DFT results

According to r2SCAN+U, Mn₂LiNa₃O₆ (space group C2/m) has a highest spin moment in any atom-centred sphere of 2.66 μ_B.
At the r²SCAN level, GaAg₃Sc₄ (space group R-3m) shows a Fermi-level density of states of 0.71 per eV per atom.
According to r2SCAN+rVV10 shifted to the HSE06 gap, PaCaLiS₄ (space group Imma) has a direct absorption edge (α = 1 μm⁻¹) of 3.07 eV, a computed offset of the absorption onset above the band gap of 0.26 eV, a direct absorption edge (α = 10 μm⁻¹) of 3.37 eV, a direct-transition absorption coefficient α(589 nm) of 0.00 per μm and an ideal solar cell efficiency for a 0.5 μm thick absorber with direct absorption only of 4.0 %.
According to r²SCAN, PtRhSrGe₂ (space group P4/nmm) has a bulk modulus of 114 GPa.